compound & space group & case & method & remark & result & expt. \\
\hline
Ru$_2$PuSi$_2$ & Fmmm, no. 69 & +2.4% (001) biaxial strain & DFT (PBEsol) & not the ground state & mean atomic volume 16.6 A^3/atom & - \\
WV$_2$N$_3$ & P3, no. 143 & +2% (0001) biaxial strain & rev-vdW-DF2 & - & mean density of states in a window of roughly ±0.4 eV centred on E$_F$ 0.670 states/eV per atom & - \\
Ag$_3$Zn & Pm-3m, no. 221 & - & hybrid DFT (HSE06) & - & computed bandgap 0.00 eV & - \\
CrNi2 & Pnma & - & DFT (r2SCAN) & - & mean atomic volume 10.6 A^3/atom & - \\
HfPb$_2$S$_4$ & Pbam, no. 55 & - & PET-OMAD-S (machine-learned potential) & - & modulus of rigidity (Hill average) 20.90 GPa; E$_{VRH}$ 54.45 GPa; Poisson's ratio from the Hill-averaged bulk and shear moduli 0.302; speed of sound (longitudinal, polycrystalline) 3.210 km s⁻¹; aggregate shear-wave velocity V$_S$ 1.708 km s⁻¹; Debye temperature (elastic) 197.3 K & - \\
Sb$_3$Te$_4$ & R-3m, no. 166 & pressure: 4.5 GPa & mBEEF & - & mean density of states in a window of roughly ±0.2 eV centred on E$_F$ 0.463 states/eV per atom & - \\
AuGeSb & F-43m, no. 216 & uniaxial [110] strain of +3% & DFT (LDA) & - & R at 589 nm 65.72 %; refractive index at 589 nm 2.865; absorption index k at 589 nm 4.300; refractive index at 193 nm 0.793; absorption index k at 193 nm 2.227 & - \\
PbGe$_3$SSe$_3$ & Cm, no. 8 & uniaxial [010] strain of -0.75% & HISS & - & mean atomic volume 24.7 A^3/atom & - \\
MoSrBa$_2$O$_6$ & Fm-3m, no. 225 & - & HSE12s & doubtful & hole effective mass m$_h$* harmonically averaged over directions 1.984 mₑ & - \\
Cu$_2$KRbC$_4$ & P-4m2, no. 115 & - & hybrid DFT (HSE06) & - & mean atomic volume 24.8 A^3/atom & - \\
Pd5P & C2/m & - & mBEEF & doubtful: it includes the strain energy of another functional's geometry & E$_f$ -0.34 eV/atom & - \\
CuCo$_2$Mo & I4/mmm, no. 139 & - & MACE-MPA-0 (machine-learned potential) & - & bulk modulus K 239 GPa & - \\
Nb2Ag & P4/nmm & - & optB86b-vdW & - & computed bandgap 0.00 eV & - \\
Y$_2$Mg & I4/mmm, no. 139 & - & MEAM (force field) & - & mean atomic volume 28.9 A^3/atom & - \\
rhombohedral FeSnPb$_{2}$O$_{6}$ & R$\bar{3}$ & ordered R$\bar{3}$ structure with 0% unlike-atom pairs & r2SCAN+rVV10 & - & mean density of states in a window of roughly ±0.4 eV centred on E$_F$ 0.147 states/eV per atom; spin polarisation in the vicinity of the Fermi level 93.77 %; maximum local spin moment 3.450 μ_B; total-energy difference E − E(ordered R3) -7.965 meV/atom & - \\
zinc telluride & P6$_3$/mmc, no. 194 & pressure: 6 GPa & DFT (PBEsol) & - & a-axis length 4.388 Å; lattice parameter c 6.013 Å; mass per unit volume 6.392 g/cm3; mean nearest-neighbour distance 2.533 Å; minimum distance from Te to its nearest neighbors 2.533 Å; largest Te–ligand distance in the first coordination shell 2.533 Å & ZnTe (zincblende, F-43m) at ambient pressure: density 5.636 g/cm³ \\
SbAlO$_3$ & Cm, no. 8 & - & DFT (r2SCAN) & - & E$_f$ -2.31 eV/atom & - \\
C$_5$H$_5$FIN & P2$_1$/m, no. 11 & - & DFT (LDA) & doubtful & electron effective mass 2.41 mₑ & - \\
BiTi & Pm-3m, no. 221 & - & hybrid DFT (HSE06) & doubtful: it includes the strain energy of another functional's geometry & E$_f$ 0.08 eV/atom & - \\
GeBi$_2$Sb$_2$Te$_7$ & P-3m1, no. 164 & - & rVV10 & - & bulk modulus K 36 GPa & - \\
CoCu3 & Cmcm & spins parallel & DFT (r2SCAN) & - & mean density of states in a window of roughly ±0.4 eV centred on E$_F$ 0.589 states/eV per atom; spin polarisation in the vicinity of the Fermi level -44.63 %; maximum local spin moment 1.937 μ_B & - \\
Sc$_5$Sb$_4$Te & I4/m, no. 87 & - & WC & - & E$_f$ -1.07 eV/atom & - \\
CN$_6$O & Pnma, no. 62 & pressure: 3 GPa & r2SCAN+D3(BJ) & - & median energy of optical excitations 6.706 eV & - \\
SnMoSe$_4$ & Imm2, no. 44 & - & PBEsol+DMFT & - & largest long-lived d-shell local moment in the paramagnetic state 1.060 μ_B; largest instantaneous d-shell moment m$_{inst}$ 1.978 μ_B & - \\